* YBi2TaO8 (Cmmm): r²SCAN C_abs/V of a small sphere in water (400–700 nm) 5.1 μm²/μm³, C_abs/V of a small sphere in water (700–1350 nm) 8.9 μm²/μm³
* ZrRh (Cmcm): r²SCAN ħω_p 3.90 eV, root-mean-square Fermi velocity 5.16 ×10⁵ m/s, ρλ 17.3 ×10⁻¹⁶ Ω m², minimum plasma frequency 2.37 eV, largest intraband plasma frequency 5.12 eV, resistivity–mean free path product along the best axis 10.3 ×10⁻¹⁶ Ω m²
* NaPuW2O8 (I-4): r²SCAN n-type DOS effective mass 14 m₀, NC (300 K) 1.2e+21 per cm³, energy separation to the next conduction band of the same spin 0.01 eV, opposite-spin CB edge relative to the overall CB minimum 0.75 eV, hole effective mass mh* 43 m₀, valence-band density-of-states effective mass 18 m₀
* SrPt2Sb2 (P4/nmm): r²SCAN formation energy from the elements -0.85 eV/atom
* Na4Li2SnO5 (I4mm): r²SCAN average Bader charge of Na 0.84 e, average Bader charge of Li 0.89 e, average Bader charge of Sn 2.33 e, average Bader charge of O -1.49 e
* Ga2VBr8 (C2/m): r2SCAN+U+rVV10 electron effective mass at 4° from the normal to the bc plane 0.38 m₀, effective mass of electrons along the crystallographic b axis 0.57 m₀, conduction-band effective mass at 4° from the c axis 0.91 m₀
* BaAu2SbSe4 (I222): r2SCAN+rVV10 Sb 5p orbital occupancy per atom 2.5, Se 4p orbital occupancy per atom 4.7, EF-referenced center of mass of the occupied Se 4p partial DOS -3.24 eV
* CrFeRh (P-6m2): r²SCAN maximum integrated spin magnetization within an atomic sphere 2.88 μB
* Ag2PdF4 (P2_1/c): r²SCAN average volume of silver atoms by Bader partitioning 17.6 Å3, average volume of palladium atoms by Bader partitioning 15.3 Å3, average volume of fluorine atoms by Bader partitioning 12.4 Å3
* ordered Mg0.5Zn0.5O (I-42d): r²SCAN compression modulus 137 GPa
* CrRu2Ir (P4/mmm): r²SCAN Cr 3d orbital occupancy per atom 4.9, EF-referenced center of mass of the occupied Cr 3d partial DOS -2.27 eV, Ru 4d orbital occupancy per atom 7.2, EF-referenced center of mass of the occupied Ru 4d partial DOS -3.03 eV, Ir 5d orbital occupancy per atom 7.8, EF-referenced center of mass of the occupied Ir 5d partial DOS -3.54 eV
* Y5Co2Sb (Fmmm): r²SCAN (remark: metallic, and in good metals electrons carry most of the heat) B/G ratio 2.19, longitudinal wave speed cL 4.14 km s⁻¹, transverse sound velocity 2.20 km s⁻¹, average acoustic velocity 2.46 km s⁻¹, Debye temperature (ΘD) 251 K, minimum lattice thermal conductivity 0.56 W m⁻¹ K⁻¹